Computed values

Formula & Case & Method & Remark & Vacuum-level shift upon adsorption (vs. the adsorbate-free surface) [eV] \\
\hline
hydroxylated monoclinic HfO2(001) surface (7.6 bridging OH/nm²) & reacted HBr (split into Br (on Hf) and H (on O)), at a coverage of 0.95/nm² & r2SCAN on r2SCAN+rVV10 geometries & other products may be lower & 0.26 \\
α-cristobalite SiO2(101) with 4.9 single silanols per nm² & adsorbed product of the step O-H* + SbI3 → O-SbI2* + HI, coverage 0.61 per nm² & r2SCAN on r2SCAN+rVV10 geometries & the product may have lower forms & 0.03 \\
H/Si(111) (1 ML, one H on each top Si) & reacted acetone (turned into C3H7O (with H from the slab, on Si)), at a coverage of 0.87/nm² & r2SCAN on r2SCAN+rVV10 geometries & other products may be lower & -0.23 \\
bare α-Al2O3 (0001) substrate & adsorbed product of the step H2 → H* + H* (H2 dissociates at a bond to H), at a coverage of 0.73/nm² & r2SCAN on r2SCAN+rVV10 geometries & the product may have lower forms & 0.47 \\
bare Ge(100) p(2×2) surface with tilted dimers & reacted NH (inserted into a surface Ge-Ge bond), at a coverage of 0.78/nm² & r2SCAN on r2SCAN+rVV10 geometries & other products may be lower & -0.03 \\
Si0.5Ge0.5(100) with OH and H coadsorbed at the Si and Ge sites, respectively, of every dimer, on alternate sides of the row & reacted XeF2 (split into Xe (with no bond to the surface), F (on Ge) and F (on Si)), at a coverage of 0.82/nm² & r2SCAN on r2SCAN+rVV10 geometries & one random arrangement of the alloy; other products may be lower & 0.23 \\
hydroxylated anatase TiO2(001), with 4.7 terminal OH per nm² & adsorbed product of the step O-Ti(OMe)3* + H2O → O-Ti(OH)(OMe)2* + MeOH (earlier: Ti(OMe)4 monomer binds at O-H and loses OMe as MeOH), coverage 0.78 per nm² & r2SCAN on r2SCAN+rVV10 geometries & the real surface's full reconstruction is left out; the product may have lower forms & -0.64 \\
OH-terminated bixbyite In2O3(111) with a bridging OH density of 3.4 nm⁻² & adsorbed product of the step OH* + MeOH → OMe* + H2O, at a coverage of 0.56/nm² & r2SCAN on r2SCAN+rVV10 geometries & the product may have lower forms & 0.09 \\
clean AlN(10-10) & adsorbed product of the step N2H4 → NHNH2* + H* (N2H4 dissociates at a bond to H), at a coverage of 1.08/nm² & r2SCAN on r2SCAN+rVV10 geometries & the product may have lower forms & -0.66 \\
zinc-blende ZnS(110) with one H2S per top-layer Zn, one third dissociated to SH + H & reacted HBr (split into Br (on Zn) and H (on S)), at a coverage of 0.82/nm² & r2SCAN on r2SCAN+rVV10 geometries & the surface is metastable, as it has a lower form; other products may be lower & 0.25 \\
amorphous Si3N4 with 4.3 F and 4.3 NH per nm² & intact adsorbed GaMe3, coverage 0.86 per nm² & r2SCAN on r2SCAN+rVV10 geometries & one small patch, and a learned potential made the glass; the surface is metastable, as it has a lower form & 0.66 \\
hydroxylated hexagonal La2O3(0001), with 10.0 OH per nm² & reacted HF (split into F (on La) and H (on O)), coverage 0.83 per nm² & r2SCAN on r2SCAN+rVV10 geometries & one of several forms of this termination; the surface is metastable, as it has a lower form; other products may be lower & 0.39 \\
amorphous InGaZnO4 with a surface OH density of 6.9 nm⁻² & adsorbed product of the step O-InCl2* + H2O → O-InCl(OH)* + HCl (earlier: InCl3 monomer binds at O-H and loses Cl as HCl), at a coverage of 0.86/nm² & r2SCAN on r2SCAN+rVV10 geometries & one small patch, and a learned potential made the glass; the surface is metastable, as it has a lower form; the product may have lower forms & 0.57 \\
amorphous Ta2O5 with 4.7 OH per nm² & adsorbed product of the step O-H* + O-AlMe(OiPr)* → (O)2Al(OiPr)* + CH4 (earlier: AlMe2(OiPr) monomer binds at O-H and loses Me as CH4), coverage 0.79 per nm² & r2SCAN on r2SCAN+rVV10 geometries & one small patch, and a learned potential made the glass; the surface is metastable, as it has a lower form; the product may have lower forms & -0.08 \\
bare GaN(10-10) & intact adsorbed CO, coverage 1.01 per nm² & r2SCAN on r2SCAN+rVV10 geometries & - & 0.64 \\
bare Cu2O(111) & reacted Si(nPr)Cl3 (split into C3H7Cl2Si (on Cu and O) and Cl (on Cu)), coverage 0.81 per nm² & r2SCAN on r2SCAN+rVV10 geometries & another termination may be more stable; the surface is metastable, as it has a lower form; includes a rearrangement of the slab; other products may be lower & -0.49 \\